DFT results

BaSnZr₂O₆ in Amm2 by PBEsol => crystallographic density D_x 6.103 g/cm^3, average nearest-neighbor distance ⟨d_NN⟩ 2.130 angstrom, a-axis lattice constant 8.282 angstrom, b-axis length 5.879 angstrom, unit cell dimension c 5.974 angstrom, average first-shell bond length around the Sn site 2.150 angstrom
Al₄GeO₄ in Cmc2₁ by HSE06 => crystallographic density D_x 2.893 g/cm^3, average nearest-neighbor distance ⟨d_NN⟩ 1.858 angstrom, a-axis lattice constant 6.206 angstrom, b-axis length 9.054 angstrom, unit cell dimension c 9.993 angstrom, mean bond length between the Ge site and its 4 nearest neighbours 2.356 angstrom
RbGaAsH in P6₃mc by HSE06 => crystallographic density D_x 4.133 g/cm^3, average nearest-neighbor distance ⟨d_NN⟩ 2.128 angstrom, a-axis lattice constant 4.095 angstrom, unit cell dimension c 12.79 angstrom, average first-shell bond length around the Ga site 1.640 angstrom
HfTiSe₄ in C2/m by r2SCAN+D3(BJ) => crystallographic density D_x 6.382 g/cm^3, average nearest-neighbor distance ⟨d_NN⟩ 2.584 angstrom, a-axis lattice constant 13.75 angstrom, b-axis length 3.652 angstrom, unit cell dimension c 6.321 angstrom, conventional unit-cell parameter β 117.3 deg
UAg₂Si₂ in I4/mmm by PBEsol => crystallographic density D_x 9.607 g/cm^3, average nearest-neighbor distance ⟨d_NN⟩ 2.551 angstrom, a-axis lattice constant 4.014 angstrom, unit cell dimension c 10.94 angstrom, mean bond length between the Ag site and its 4 nearest neighbours 2.562 angstrom
Bi₅SiS₄ in I4/m by PBEsol => crystallographic density D_x 7.940 g/cm^3, average nearest-neighbor distance ⟨d_NN⟩ 2.807 angstrom, a-axis lattice constant 9.307 angstrom, unit cell dimension c 5.801 angstrom, mean bond length between the Bi site and its 6 nearest neighbours 2.932 angstrom
Hg5ZnSe5Te in P3 by r2SCAN => crystallographic density D_x 7.509 g/cm^3, average nearest-neighbor distance ⟨d_NN⟩ 2.608 angstrom, a-axis lattice constant 7.539 angstrom, unit cell dimension c 7.147 angstrom, mean bond length between the Hg site and its 4 nearest neighbours 2.714 angstrom
Y6In2N in Fm-3m by PBEsol => crystallographic density D_x 5.861 g/cm^3, average nearest-neighbor distance ⟨d_NN⟩ 2.575 angstrom, a-axis lattice constant 9.585 angstrom, average first-shell bond length around the Y site 2.342 angstrom
YFeC₂ in Cc by r2SCAN => crystallographic density D_x 5.851 g/cm^3, average nearest-neighbor distance ⟨d_NN⟩ 1.830 angstrom, a-axis lattice constant 5.174 angstrom, b-axis length 5.184 angstrom, unit cell dimension c 7.267 angstrom, conventional unit-cell parameter β 100.6 deg
NaIn₂Br₃ in C2/c, C2 order with 56% unlike pairs by HSE06 => crystallographic density D_x 3.981 g/cm^3, average nearest-neighbor distance ⟨d_NN⟩ 3.121 angstrom, a-axis lattice constant 8.149 angstrom, b-axis length 13.63 angstrom, unit cell dimension c 7.825 angstrom, conventional unit-cell parameter β 109.0 deg
Y₂Pd₂In in P4/mbm by PBEsol => crystallographic density D_x 7.877 g/cm^3, average nearest-neighbor distance ⟨d_NN⟩ 2.840 angstrom, a-axis lattice constant 7.670 angstrom, unit cell dimension c 3.622 angstrom, mean bond length between the Y site and its 6 nearest neighbours 2.909 angstrom
Sr₃GeS in Pm3̄m by r2SCAN => crystallographic density D_x 3.489 g/cm^3, average nearest-neighbor distance ⟨d_NN⟩ 3.028 angstrom, a-axis lattice constant 5.593 angstrom, mean bond length between the Ge site and its 12 nearest neighbours 3.955 angstrom